Computed values

* clean GaAs(110) slab, O atom (bonded to C; one of 2 alike) of intact adsorbed CoCp(CO)2, coverage 0.74 per nm²: r2SCAN on r2SCAN+rVV10 geometries ground-state QTAIM charge of O -1.16 e
* ZnInGaO$_{4}$ in R3m, Mn$_{\mathrm{Zn}}$ center, ordered model, charge +3, 2 unpaired electrons: r²SCAN Mn self-force constant along the softest principal axis 24.2 eV/Å², on-site IFC of Mn (intermediate axis) 43.8 eV/Å², largest eigenvalue of the on-site force-constant matrix of Mn 43.8 eV/Å²
* Mo(CO)₆ on bare, buckled-dimer Si₀.₅Ge₀.₅(100) with p(2×2) periodicity, undissociated, 0.82 molecules/nm²: HSE06-D3//r2SCAN+rVV10 (remark: the same calculation in r2SCAN+rVV10 missed its lab check; one random arrangement of the alloy; at best metastable, as a reacted form is lower in r2SCAN+rVV10) electronic adsorption energy ΔE$_{ads}$, exothermic negative -0.70 eV
* otherwise H-passivated (110) surface of Si, band of the antisymmetric B-Cl stretch of Cl bonded to B (one mode per cell) at the reacting site after the step BCl3(g) → BCl2* + Cl* (at two bonded surface atoms (bare Si and bare Si)), 1.3 nm² cell: GGA-PBEsol (remark: not checked against measurements; the product may have lower forms) IR intensity per cell with the field normal to the surface 0.5 km/mol
* the reaction Ta(NH2)Cp2* + H* → Ta(NH2)(Cp)* + CpH* on N-terminated ε-TaN(10-11): harmonic transition-state theory on optB88-vdW//rev-vdW-DF2 (remark: the same calculation in rev-vdW-DF2 missed its lab check on barriers; only an estimate, as no saddle converged) log10(k$_{f}$/s⁻¹) at 200 °C, per site at unit coverages -6.3, log10(k$_{f}$/s⁻¹) at 300 °C, per site at unit coverages -2.9, log10(k$_{f}$/s⁻¹) at 400 °C, per site at unit coverages -0.5, log10 of the reverse rate constant in s⁻¹ at 300 °C, per site at unit coverages -4.5
* W-site Pt in amorphous W$_{4}$N, mean over sites: PBEsol on r2SCAN geometries (remark: not checked against measurements; a learned potential made the glass; some hops don't start from their lowest state; sites were chosen for an easy hop of the host's atom) vacancy binding energy, E$_{b}$, with a neighbouring W vacancy (positive if attractive) 0.18 eV, hopping barrier to a neighbouring vacant W site 0.66 eV, relative activation energy for vacancy hopping vs W (barrier difference less binding) -0.26 eV
* amorphous indium zinc oxide with an atomic In:Zn ratio of 1:1, O atom (bonded to 3 In and 1 Zn; 2.99 Å from the defect) at an O vacancy holding two H (charge 0; as two H on metals; the missing O was bonded to 3 In and 1 Zn; nearest metals Zn at 1.9 Å, In at 2.1 Å, In at 2.2 Å, In at 2.8 Å and In at 3.0 Å): r²SCAN (remark: not checked against measurements; a learned potential made the glass; with the core hole its sign may differ) O 1s binding energy shift in the initial-state approximation, relative to the O mean in the pristine film 0.41 eV, ΔE$_{B}$(O 1s, initial state) with respect to the same site in the defect-free cell 0.16 eV
* IrCl(CO)3 adsorbed on Al/Ir-terminated IrAl(110) precovered with 5.9 CH3 per nm², 1.02 nm² cell: rev-vdW-DF2 shortest adsorbate-to-substrate Ir–Al bond distance 2.52 Å, shortest iridium-iridium bond from adsorbate to surface 2.80 Å, shortest adsorbate-to-substrate C–Ir bond distance 1.90 Å, longest Ir-C bond length in the adsorbate 2.30 Å, longest C-O bond length in the adsorbate 1.19 Å, Ir–Cl bond length in the adsorbate 2.35 Å
* Si-H bond oxidation by H$_{2}$O$_{2}$ together with HF in water, with the Si(OSiH$_{3}$)$_{2}$(SiH$_{3}$)-H cluster representing silicon's native oxide, 3 further explicit waters, etchant at 1 mol/L, its parts already together, multistep oxidation: LC-ωPBE-D3(BJ)/SMD//B3LYP-D4 (remark: this method missed its lab check; the change with temperature is unreliable) per-bond log10 TST rate (rate in s⁻¹) for 1 M preassociated etchant at T = 80 °C -10.2
* La_Hf at the (110) twin boundary in monoclinic HfO$_{2}$, substituting for Hf 3.6 Å from the boundary plane, charge -1, one solute atom per 1.15 nm²: r²SCAN (remark: not checked against measurements; no finite-size charge correction) solute binding energy relative to a substitutional site in bulk HfO$_{2}$, negative if bound -0.35 eV
* the reaction chd* → cyclo[CH2CHCHCHCHCH]* + H* on Pt(111), chd: 1,3-cyclohexadiene: RPBE//rev-vdW-DF2 activation energy from the adsorbed reactant 0.81 eV, E$_{TS}$ − E(gas-phase reactant) 0.07 eV
* polar orthorhombic (Pca21) HfO2 with Ca on 6.25% of the cation sites and Nb on 12.5% of the cation sites, stress-free, one quasi-random Hf26Nb4Ca2O64 cell, uniform polarization reversal with oxygen crossing the cation planes, through Pbcm: HSE06 on r2SCAN+rVV10 geometries (remark: not checked against measurements) energy barrier for polarization reversal 173.1 meV per formula unit
* the aqueous cleavage of the Si-H bond of Si(OH)3-H by water (helped by H3PO4), 3 further explicit waters, etchant at 1 mol/L, associative path: PBE0-D3(BJ)/SMD//B3LYP-D4 (remark: this method missed its lab check; the change with temperature is unreliable) log10 of the reaction rate per bond in 1/s from the Eyring equation at 80 °C with 1 M etchant -2.5, log10 of the reaction rate per bond in 1/s from the Eyring equation at 160 °C with 1 M etchant -1.5
* Rh(CH$_{2}$CHCH$_{2}$)$_{3}$ adsorbed on Rh(111) with a precoverage of 1.9 CH$_{2}$CHCH$_{2}$ nm⁻², 1.57 nm² cell: rev-vdW-DF2 (remark: this method missed its lab check on clean surfaces; it may split as it lands) shift in adsorption energy vs. the clean surface (positive if weaker) 0.29 eV
* corundum (Al$_{2}$O$_{3}$), Ta$_{\mathrm{Al}}$ center, charge +1, spin 1/2, about C1 symmetry, nucleus: Al with 6 O at 1.84 to 1.98 Å, 3.29 Å from the atom with the most spin: DD-PBE0 on HSE06 geometries (remark: the isotropic part lacks core polarization) isotropic component of the aluminum-27 hyperfine interaction 21.2 MHz, ²⁷Al anisotropic hyperfine constant b (A∥ = a + 2b) 1.31 MHz
* α-cristobalite SiO$_{2}$(101) surface with 4.9 single silanol groups/nm², reaction O-BCl2* + N2H4 → O-BCl(NHNH2)* + HCl (co-reactant's ligand exchange; following O-H* + BCl3 → O-BCl2* + HCl; the grafted B is bonded to one O of the surface), 1.63 nm² cell: r2SCAN+rVV10 E$_{HOMO}$ (slab, vs. vacuum, before reaction) -8.25 eV, slab LUMO energy relative to vacuum before the reaction step -1.65 eV, highest occupied orbital energy E$_{HOMO}$ of the reacted slab (vacuum level at zero, any gaseous product desorbed) -6.49 eV, vacuum-referenced LUMO level of the slab after the step and desorption of any gaseous product -1.48 eV
* amorphous In-Ga-Zn-O (In:Ga:Zn = 3:2:1), O atom (bonded to 1 In, 1 Ga and 2 Zn at 1.90 to 2.18 Å), defect-free, quenched sample 7: LAK on r2SCAN geometries (remark: such values missed their lab check; a learned potential made the glass) ¹⁷O quadrupolar coupling constant C_Q 1.48 MHz
* decomposition of surface-bound CH$_{2}$CH(CH$_{2}$)O to surface-bound CH$_{2}$CH(CH)O and hydrogen adatom on Ir(100): RPBE//rev-vdW-DF2 activation energy from the adsorbed reactant 0.60 eV
* wurtzite AlN in P63mc, Ca on Al's site next to Ga on Al's site, charge +1, spin 1, about C1 symmetry, nucleus: Al with 4 N at 1.85 to 1.93 Å, 1.93 Å from the atom with the most spin: HSE06 ²⁷Al C$_{Q}$ 9.18 MHz, quadrupole asymmetry parameter 0.43, atomic spin population (Voronoi partitioning) -0.002 electrons, l = 0 projected spin population in the atom's PAW sphere -0.003 electrons, integrated p spin density inside the atomic PAW sphere -0.005 electrons, d contribution to the site's PAW-sphere spin magnetisation 0.003 electrons
* third transition state in the aqueous cleavage of the Si-N bond of Si(OSiH3)2(NH2)-NHSiH3 (a cluster model of silicon oxynitride) by F⁻ with NH4⁺, 3 further explicit waters, etchant at 1 mol/L, its parts already together, associative path; at this point: Si-O forms: B3LYP-D4/C-PCM Si(central)–N(leaving) bond length 1.749 Å, absolute value of the imaginary frequency 69 1/cm, Si···O distance for the bond being formed 2.594 Å, attack angle relative to the bond to the leaving group 84 °
* aqueous cleavage of the Si-Ge bond of SiH-Ge at a corner of a ten-atom cage cut from silicon and capped with H, as on a (111) face, with Si elsewhere (a cluster model of SiGe) by HF, 3 further explicit waters, etchant at 1 mol/L, associative path: PBE0-D3(BJ)/SMD//B3LYP-D4 (remark: this method missed its lab check; the change with temperature is unreliable; rough, as its top isn't a saddle; ωB97M-V's barriers for Ge and SiGe are far above those from measured etch rates) log10 of the reaction rate per bond in 1/s from the Eyring equation at 80 °C with 1 M etchant -6.3
* 4H-SiC in P6$_{3}$mc, F$_{\mathrm{C}}$-Ge$_{\mathrm{Si}}$ pair, 4H polytype, charge 0, spin 1/2, on the hexagonal site of Si and the quasi-cubic site of C, about C1 symmetry, nucleus: F with 1 Si at 1.65 Å, part of the defect, 2.27 Å from the atom with the most spin: DD-PBE0 on HSE06 geometries Fermi contact hyperfine constant for ¹⁹F 146 MHz, anisotropic ¹⁹F hyperfine constant b (A∥ = a + 2b) 14.6 MHz, atomic spin population (Voronoi partitioning) 0.017 electrons
* lead-doped GaAs (F-43m) with a dopant concentration of 3.4×10²⁰ atoms/cm³ (1.56% of the gallium replaced), periodic array of neutral dopants, at the undoped r2SCAN lattice, no spin-orbit coupling: LAK on r2SCAN geometries (remark: not checked against measurements; its carriers are neither clearly free nor bound) energy of the L-point electron valley measured from the conduction-band edge, without doping 0.271 eV
* interstitial H near the interface of Al2O3 on Al0.25Ga0.75N(0001), 4.6 Å into the amorphous Al2O3 from interface 2, the N face, (000-1), of Al0.25Ga0.75N against Al2O3, bonded to 1 O at charge +1, bonded to 1 Al at charge -1: TASK (remark: one site in one model; one charge is only metastable; its depth differs with its charge; the same calculation in HSE06 missed its lab check) trap energy E$_{T}$ − E$_{V}$ for the +1/0 transition, with respect to the Al$_{0.25}$Ga$_{0.75}$N valence band 4.47 eV